First-principles data

Co3Fe6Ni2Pt (space group No. 44), neutral Co_Ni defect (next to 4 Co and 8 Fe), 36-site supercell, all Δμ = 0 relative to the elemental phases by PBEsol → defect formation energy 0.22 eV
Sc5Pt4Sn (space group P4/mmm) by r2SCAN → density of states within about 0.2 eV of the Fermi level 0.565 states/eV per atom
Co3Se2Sn2 (space group No. 166), Te_Se defect, 1 out of 8 by HSE06 (remark: doubtful: the run may have ended in a false, metastable or unconverged electronic or spin state) → density of states within about 0.4 eV of the Fermi level 0.125 states/eV per atom, spin polarisation near the Fermi level 53.69 %, net spin moment of the cell 16 μB, largest spin moment on one atom 1.678 μB
Co3Ga2 (space group P4/mmm), (110) surface, 4.0 Å film by r2SCAN (remark: doubtful) → work function 4.57 eV
Sr4CaO5 (space group I4/m), (110) surface, 22.6 Å film by r2SCAN → calculated smallest direct gap 2.720 eV
Ba2CuSr2 (space group No. 123), neutral Sr_Ba defect (14-fold site), 30-atom supercell by HSE12s → density of states within about 0.4 eV of the Fermi level 0.982 states/eV per atom
IrRbTe2 (space group No. 166), (11-20) surface plane, film 8.2 angstroms in thickness by PET-OMAD-S (machine-learned potential) → surface energy 0.62 J/m²
AuCu2 (space group I4/mmm), (110) surface, 8.6 Å film by MACE-MPA-0 (machine-learned potential) → surface energy 0.94 J/m²
Ge4NbTa (space group No. 12), (110) surface plane, film 9.4 angstroms in thickness by HSE06 → calculated band gap 0.00 eV
B8 magnesium telluride, Y_Mg defect, 1 out of 18 by PBEsol (remark: doubtful) → substitution energy -0.85 eV
Pd7Si2Y (space group No. 139), (100) surface plane, film 4.0 angstroms in thickness by HSE06 (remark: doubtful: it includes the strain energy of another functional's geometry) → surface energy 1.50 J/m²
BiInTe (space group No. 62), Sb_Te defect, doped with 6.25% antimony by HSE06 → calculated widest gap near the Fermi level 0.842 eV, calculated gap between filled and empty levels 0.000 eV
Mo5NbTi2 (space group No. 139), neutral V_Mo defect (next to 2 Mo, 2 Nb and 4 Ti), 32-atom supercell by HSE03 → density of states within about 0.4 eV of the Fermi level 0.909 states/eV per atom
GaMn2Mo (space group No. 225), (110) surface plane, film 8.2 angstroms in thickness by optB86b-vdW (remark: doubtful) → work function 4.71 eV
GeSn3Te4 (space group No. 38) by HISS → calculated band gap 0.00 eV
InPdPtSc (space group No. 216), (110) surface plane, film 4.6 angstroms in thickness by HISS+SOC (remark: doubtful: it includes the strain energy of another functional's geometry) → surface energy 1.26 J/m²
SrZn5 (space group P6/mmm) by r2SCAN+D3(BJ) → density of states within about 0.4 eV of the Fermi level 0.355 states/eV per atom
V3Mo2Ru (space group Cmmm), (010) surface, 6.4 Å film by r2SCAN → work function 4.72 eV
mitrofanovite Pt3Te4, I_Te defect (site 1 of 2), 1 out of 16 by HSE06 (remark: doubtful: it includes the strain energy of another functional's geometry) → substitution energy 0.79 eV
AsNbSe5 (space group No. 11), free-standing 2D crystal, number of layers: 1 by LDA → work function 4.85 eV
Ir4Ni (space group No. 166), (10-11) surface plane, film 4.6 angstroms in thickness by HSE06 → calculated band gap 0.00 eV
AuNb2Ta3 (space group No. 123), neutral V_Au defect, 24-atom supercell by r2SCAN → mean outward shift of the defect site's first shell of neighbours -0.052 Å, largest shift of a host atom 0.102 Å
CaSn2Te3 (space group No. 71), (010) surface plane, film 9.4 angstroms in thickness by r2SCAN → ionization potential 4.24 eV
C6HfTa5 (space group No. 12), Ti_Ta defect (site 3 of 3), 1 out of 15 by r2SCAN → lattice constant a 5.494 Å, lattice constant b 9.501 Å, lattice constant c 5.489 Å, mean distance from the doped site to its 6 nearest neighbours 2.221 Å, change in volume per atom -0.386 %
Pd4Au5 (space group I4/mmm), (100) surface, 12.8 Å film by HSE03 (remark: doubtful) → density of states within about 0.2 eV of the Fermi level 0.390 states/eV per atom
Ge2Hf2Ru (space group No. 127), neutral V_Hf defect, 30-atom supercell by PBEsol → density of states within about 0.4 eV of the Fermi level 0.481 states/eV per atom
GaIn3Se4 (space group No. 160), neutral V_Se defect (site 3 of 4), 32-atom supercell by HISS → calculated widest gap near the Fermi level 1.044 eV, calculated gap between filled and empty levels 1.044 eV
AuMnZr6 (space group No. 65) by vdW-DF3-opt2 → volume 20.0 Å³ per atom
Pt3Ru2 (space group No. 166), (10-11) surface plane, film 4.7 angstroms in thickness by PBEsol → density of states within about 0.2 eV of the Fermi level 1.518 states/eV per atom
Ni5Ru3Si12 (space group No. 21) by WC → density of states within about 0.4 eV of the Fermi level 0.481 states/eV per atom
BCuSe2 (space group No. 33) by PBEsol → volume 16.6 Å³ per atom
Al2InN3 (space group No. 44), (010) surface plane, film 14.6 angstroms in thickness by TM → calculated smallest direct gap 1.599 eV